Calculated properties

Cs2KAlCl6 (Fm-3m); DFT (LDA); computed band gap: 4.78 eV
molybdenum cobalt silicide MoCo<sub>3</sub>Si<sub>4</sub> (No. 146); DFT-HSE06; lowest optical phonon at the zone centre (negative if imaginary): 173.0 cm⁻¹
beryllium copper aluminum telluride Be<sub>2</sub>CuAlTe<sub>4</sub> (No. 121), at a pressure of 1.5 GPa; DFT-PBEsol; volume: 23.8 Å³/atom
Hf2PtS6 (P-3m1), +2% uniaxial strain along [11-20]; r2SCAN50+SOC; computed smallest direct gap: 4.516 eV
Pd-Al-Sn compound PdAlSn (No. 216); DFT-HSE06 (remark: without LO-TO splitting); top optical phonon: 208 cm-1
GeS2 (P21/c); r2SCAN+D3(BJ); density: 3.121 g/cm³; mean distance to the nearest neighbour: 2.221 Å; lattice constant a: 6.124 Å; lattice constant b: 8.130 Å; lattice constant c: 5.978 Å; β of the conventional cell: 102.0 °; vs experiment: GeS2 (phase not stated): density 3.01 g/cm³
CsIBr2 (R-3m); AM05; mean electron mass: 0.82 m_e
copper selenite (CuSeO<sub>3</sub>) (No. 2), at a pressure of 2 GPa; evGW0@r2SCAN (remark: not the ground state); computed band gap: 3.74 eV; vs experiment: CuSeO3 (phase not stated) at ambient pressure: band gap 3.9 eV
Ni-Pd-In compound Ni<sub>2</sub>PdIn (No. 123); SevenNet-l3i5 (machine-learned potential); lowest optical phonon at the zone centre (negative if imaginary): 112.6 cm⁻¹
calcium platinum selenide Ca<sub>2</sub>PtSe (No. 166); DFT-PBEsol (remark: doubtful: two programs disagree under PBEsol); energy of formation: -1.25 eV/atom
AlSbSe<sub>3</sub> (No. 12), at the lattice parameters of AlAsSe<sub>3</sub>; rVV10; lowest optical phonon at the zone centre (negative if imaginary): 40.35 cm⁻¹
Ti-Ta-Sn compound Ti<sub>2</sub>TaSn (No. 225); MS-B86bl; energy of formation: -0.24 eV/atom
In2SnPb (I-4m2), +2% uniaxial strain along [010]; DFT-PBEsol; computed band gap: 0.00 eV
SrCdAsI (No. 166), +1% equibiaxial strain in (0001); CAM-B3LYP (remark: doubtful: the k-mesh, or the interpolation on it, may be too coarse); computed band gap: 4.25 eV
barium scandium zinc selenide BaSc<sub>2</sub>ZnSe<sub>5</sub> (No. 140); PET-MAD-S 1.6 (machine-learned potential); shear modulus (Hill average): 31.50 GPa; Young's modulus (Hill average): 81.16 GPa; elastic constant C11: 92.52 GPa; elastic constant C12: 52.33 GPa; elastic constant C13: 38.19 GPa; elastic constant C33: 136.2 GPa
NbMo2 (Cmme); r2SCAN+SOC; density of states within about 0.2 eV of the Fermi level: 0.556 states/eV per atom